First-principles data

HISS run on substitutional C on an O site with added H near the amorphous HfO₂/amorphous InGaZn₄O₇ interface, 0.2 Å into the amorphous HfO2 from interface 1 (remark: one site in one model; one charge is only metastable; the passivant doesn't stay bonded at the defect; includes a wider rearrangement of the stack; its depth differs with its charge; the same calculation in HSE06 missed its lab check) finished: transition level above valence band of amorphous InGaZn4O7 (+1/0) = 4.43 eV
HISS run on O vacancy with added S near the amorphous Al₂O₃/amorphous InGaZn₄O₇ interface, 0.1 Å into the amorphous Al2O3 from interface 1 (remark: one site in one model; the defect moves or rebonds away from this site; its depth differs with its charge; the same calculation in HSE06 missed its lab check) finished: transition level above valence band of amorphous InGaZn4O7 (+6/+2) = 1.42 eV